DFT results

DFT-HSE06 predicts that the (001) surface of Co5Ni2 (space group C2/m, monoclinic) (16.2 Å slab) has a density of electronic states g(E) within roughly 0.2 eV on either side of the Fermi level of 0.210 states/eV per atom, a spin polarization near the Fermi level of -10.19 % and a highest spin moment of any atom of 2.313 μB. DFT-HSE06 predicts that Mn3Ge (space group Pm-3n, cubic) has a calculated energy band gap of 0.00 eV. In the lab, Mn3Ge (phase not stated) shows a band gap of 0 eV (a metal, no gap). DFT-HSE06 gives the (110) surface of Ta3Nb4Mn (space group P4/mmm, tetragonal) (9.1 Å slab) a calculated energy band gap of 0.00 eV. DFT-PBEsol gives neutral V_O (next to 3 Al and 1 Zn) in Zn2InAl3O8 (space group R-3m, rhombohedral) (28-atom host supercell, chemical potentials taken from the elemental phases) a defect formation energy of 5.99 eV. DFT-r2SCAN gives Ga3Al3N5P (space group Pm, monoclinic) a lattice constant a of 5.623 Å, a b of 3.257 Å and a c of 8.005 Å. PET-OMat-S (machine-learned potential) gives a neutral S vacancy (site 1 of 2) in Zn4S3Te (space group Amm2) (32-atom cell, from the pure elements) a defect formation energy of 2.89 eV. DFT-r2SCAN gives Fe_Sn in perovskite BaSnO3 (1 out of 8) a lattice constant a of 4.111 Å, an average distance from the dopant site to its 6 nearest neighbors of 2.000 Å and a ΔV_atom/V_atom of -1.435 %. HISS gives the (001) surface of SrMoO4 (space group P2_1/c, monoclinic) (10.5 Å slab) a calculated minimum direct energy gap of 6.458 eV. DFT-r2SCAN predicts that neutral Sc_Pd in Sc4PdNi2Ag (space group R-3m, rhombohedral) (32 atoms/cell) has a density of electronic states g(E) within roughly 0.4 eV on either side of the Fermi level of 0.743 states/eV per atom. DFT-HSE06 gives neutral Nb_Ti (site 2 of 2) in Zr2Ti2NbN5 (space group R3m, rhombohedral) (40-atom host supercell, chemical potentials taken from the elemental phases) (remark: doubtful: it includes the strain energy of another functional's geometry) a defect formation energy of 1.09 eV. DFT-HSE06 predicts that the (100) surface of Cs2CaI4 (space group I4/mmm, tetragonal) (15.1 Å slab) has a surface energy of 0.10 J m⁻². DFT-r2SCAN gives a (0001) film of Ag4Cu (about 11 Å thick ({111} on the underlying cubic axes)) a work function Φ of 4.53 eV.